chalcopyrite CuGaS2 (I-42d), Re substituting for Ga, 1 in 8 by TPSSh => calculated maximum bandgap in the neighbourhood of the Fermi energy 1.059 eV, calculated E_gap (HOMO-LUMO) 1.059 eV; vs expt.: undoped CuGaS2 (I-42d): band gap 2.43 eV
Sc₃In₂GaN₆ (P3̄m1), neutral Oᵢ center, 36-atom cell by AK13 => calculated maximum bandgap in the neighbourhood of the Fermi energy 1.038 eV, calculated E_gap (HOMO-LUMO) 1.038 eV
Hg₃ZrS₂Cl₆ (P2₁/c), Cd(Hg) center (site 1 of 2), 1 in 6 by HSE => calculated maximum bandgap in the neighbourhood of the Fermi energy 3.941 eV, calculated E_gap (HOMO-LUMO) 3.941 eV
ordered PbS₀.₂₅Se₀.₂₅Te₀.₅ (Pm), neutral V(Pb) center (next to 1 S), 32-atom cell by DFT-LDA => calculated maximum bandgap in the neighbourhood of the Fermi energy 0.257 eV, calculated E_gap (HOMO-LUMO) 0.000 eV
wurtzite-stannite Cu₂ZnGeS₄ (Pmn2₁), Si(S) center (site 1 of 3), 1 in 16 by HSE => calculated maximum bandgap in the neighbourhood of the Fermi energy 1.116 eV, calculated E_gap (HOMO-LUMO) 1.116 eV; vs expt.: undoped Cu2ZnGeS4 (orthorhombic, Pmn21): band gap 2.0 eV
ScTaO₄ (P2/m), neutral Ta(Sc) center, 24-atom cell by RS-DDH (remark: doubtful: the moment doesn't fit the electron count, so bands are partly filled on this k-mesh) => calculated maximum bandgap in the neighbourhood of the Fermi energy 4.153 eV, calculated E_gap (HOMO-LUMO) 0.000 eV, total magnetization of the cell 0.750 μB, largest local magnetic moment (spin contribution) 0.606 μB
CeTi₂O₆ (P3̄1m), neutral Fᵢ center, 27-atom cell by DD-RSH-CAM => calculated maximum bandgap in the neighbourhood of the Fermi energy 3.763 eV, calculated E_gap (HOMO-LUMO) 3.763 eV, total magnetization of the cell 1 μB, largest local magnetic moment (spin contribution) 0.563 μB; vs expt.: undoped CeTi2O6 (C2/m): band gap 2.7 eV
ordered MoSe₀.₇₅Te₁.₂₅ (Pm) by r²SCAN => calculated maximum bandgap in the neighbourhood of the Fermi energy 0.679 eV, calculated E_gap (HOMO-LUMO) 0.679 eV